At the PBEsol ΔSCF on r2SCAN geometries level, the Sc(Al)-Ca(Al) complex in wurtzite aluminum nitride (P63mc, hexagonal) (charge -1, atom: N with 2 Al at 1.82 Å, 1 Sc at 2.00 Å and 1 Ca at 2.20 Å, 2.0 Å from the defect) (remark: such values missed their lab check) shows a change in nitrogen 1s binding energy from its perfect-crystal value of -1.53 eV.
According to HSE06 on r2SCAN geometries, Zn-doped Ge (Fd-3m, 3.12 at.% substitutional Zn, 1.4×10²¹ cm⁻³) (neutral dopants in a periodic supercell, undoped r2SCAN lattice parameters, without SOC, CBM taken at L) (remark: not checked against measurements; the band edge that is followed isn't the host's outermost in this method) has a calculated E_C − E_V of the undoped host of 0.733 eV.
According to rev-vdW-DF2, the band of the twist of SiH2 bonded to Cl and Ge (one mode per cell) at the reacting site after the step SiH2Cl2(g) → SiH2Cl* + Cl* (at two bonded surface atoms (bare Si and bare Ge)) on H-terminated Si(110) (apart from the reaction site) (1.3 nm² surface cell) (remark: not checked against measurements; the product may have lower forms) has an IR intensity per cell with the field normal to the surface of 1.3 km/mol.
At the rev-vdW-DF2 level, a single Pd-for-Si substitution 3.3 Å under the mixed Ni–Si termination of NiSi(010) (axis convention b < a < c) shows a vertical offset of Pd above the highest atoms of the clean substrate of -3.02 Å, an off-site displacement of Pd of 0.43 Å, a distance from the palladium atom to its nearest silicon neighbor of 2.43 Å, a distance from the palladium atom to its nearest nickel neighbor of 2.56 Å, a Bader net atomic charge Q(Pd) of -0.39 e and a largest atomic displacement in the host lattice of 0.74 Å.
According to r2SCAN on HSE06 geometries, S on O's site next to W on Hf's site in monoclinic HfO2 (P21/c) (charge -1, spin 3/2, on the O site with 3 Hf at a mean 2.08 Å, about C1 symmetry, nucleus: S with 1 W at 2.29 Å and 2 Hf at 2.40 to 2.49 Å, part of the defect, 2.29 Å from the atom with the most spin) (remark: the isotropic part lacks core polarization) has an isotropic ³³S hyperfine constant of -2.61 MHz and a ³³S axial hyperfine coupling constant b (where A∥ = a + 2b) of -0.92 MHz.
According to ωB97M-V/SMD//B3LYP-D4, the wet-etch step in which aqueous F⁻ breaks the Si-O bond of the SiO2 cluster model SiF3-OSiH3 (no extra explicit H2O, [etchant] = 1 M, associative mechanism) (remark: this method missed its lab check; no saddle was found, so a constrained structure stands in for it; with so few waters the separated reactants lie too high, so the etchant seems too reactive) has an electronic energy of TS2 (Si-O bond cleavage) relative to the separated reactants of 10.0 kJ/mol.
At the PBEsol level, Ag randomly substituted for Al in nickel monoaluminide (NiAl) (Pm-3m, cubic) (c = 2.8/100 per lattice site, or 6% relative to Al sites only) shows a g(E_F), electronic density of states per atom at the Fermi level of 0.43 states/(eV atom).
At the HSE06 on r2SCAN geometries level, a Ga atom (bonded to 4 O; 3.39 Å from the defect) at interstitial H (charge -1; as H on metal; nearest metals Ga at 1.7 Å, Zn at 1.7 Å, Ga at 3.0 Å, Ga at 3.1 Å and Ga at 3.2 Å) in amorphous Ga-Zn oxide (Ga:Zn = 5:1) (remark: such values missed their lab check; a learned potential made the glass; usually not the lowest form at this charge; includes a lasting rearrangement of the glass) shows a NQCC C_Q for Ga-71 of -22.5 MHz.
At the CCSD(T)//ωB97X-D3(BJ) level, the vapor-phase conversion of ScCl3 to Sc(CH3C(O)O)Cl2 by protonolysis with CH3C(O)OH (byproduct HCl) (remark: the same calculation in ωB97M-V missed its lab check on activation energies; the saddle lies below the separated products; its basis overbinds saddles with such heavy atoms, so the barrier is probably too low) shows an enthalpic barrier at 298 K from infinitely separated reactants along the singlet reaction path of -86.9 kJ/mol.
According to optB86b-vdW on r2SCAN geometries, Li migration by the vacancy mechanism in OsAl (Pm-3m) (on Al's site, paired with a vacancy of Al) (remark: not checked against measurements; a lower, disordered structure isn't counted; in the lowest pair an atom of Os has filled the Al vacancy and left its own site empty) has a solute–vacancy binding energy (positive = attractive) of 0.30 eV.
At the ωB97X-D3(BJ) level, gaseous TiCl3(Me-amd) (name: trichloro(N,N'-dimethylacetamidinato)titanium) shows a minimum Cl-Ti-N angle of 88 deg, a widest angle at titanium between Ti–Cl and Ti–N bonds of 147 deg and a θ_N-Ti-N of 64 deg.
At the PBEsol ΔSCF on r2SCAN+rVV10 geometries level, a Si atom (in C3H9Si; bonded to 3 C, and to O of the surface) of reacted SiMe3Cl (split into C3H10OSi (with OH from the slab, with no bond to the surface) and Cl (on Ga)) on GaN(10-10) with one OH on each surface Ga atom and one H on each surface N atom (adsorbed at an areal density of 1.01/nm²) (remark: its lab check passed, but had no case like this; other products may be lower) shows a Si 2p3/2 core-level binding energy (CLBE, from the surface's pre-adsorption vacuum level, aligned to one measured peak) of 105.24 eV.
At the B3LYP-D4/C-PCM level, the second transition state in the aqueous cleavage of the Si-N bond of SiF3-NHSiH3 (a cluster model of silicon nitride) by water (2 further explicit waters, in pure water, associative path; at this point: Si-O forms) shows a r(Si–N_leaving) of 1.730 Å, an imaginary frequency magnitude of 56 cm^-1, a bond-forming Si–O distance of 2.624 Å and an angle between the forming bond and the leaving-group bond of 83 deg.
According to HSE06, the V(O)-Y(Zr) complex in monoclinic zirconium dioxide (P21/c, monoclinic) (charge 0, spin 1/2, on the O site with 3 Zr at a mean 2.09 Å, about C1 symmetry, nucleus: Zr with 6 O at 2.04 to 2.26 Å, with the most spin) (remark: hardly checked against measurements for such a metal; much of the isotropic part may be the PAW potential's error; the isotropic part is numerically unsure by about 3 MHz; the orbital term is left out, and may be large; the isotropic part lacks core polarization) has an A(⁹¹Zr) principal value (smallest in magnitude) of -67.4 MHz, an intermediate-magnitude principal value of the ⁹¹Zr hyperfine tensor of -76.4 MHz and an A(⁹¹Zr) principal value (largest in magnitude) of -117 MHz.
At the harmonic transition-state theory on RPBE//rev-vdW-DF2 level, the reaction SiH2I2* → SiH2I* + I* on Ni-terminated δ-Ni2Si(100) (axes b < a < c) precovered with 5.7 I per nm² (supercell area of 1.05 nm²) (remark: an adsorbed state may be short-lived; a lower path, on which other bonds change too, may exist) shows a log10 of the reverse reaction rate per site in s⁻¹ at unit coverages and 300 °C of 7.0.
At the r2SCAN level, substitutional Al on Mo sites at the MoSi2(110)/TaN(0001) interface (tetragonal MoSi2, Ta-terminated WC-type TaN) (one impurity atom per 0.71 nm², near-coincidence match of 4:9 surface cells, in-plane rotation 0.1°, misfit accommodated by straining TaN 2.8% and 2.5%) (remark: this method missed its lab check; an idealized interface, with no sites tried inside the TaN; the host has moments that may be an artifact; the conductor would break within itself first) shows a change in Griffith work of interfacial separation per solute atom (Rice-Wang, negative if embrittling), solute on the MoSi2 fracture surface of -1.08 eV and a segregation-induced change in W_sep per unit area (solute staying on the MoSi2 fracture surface) of -0.24 J/m².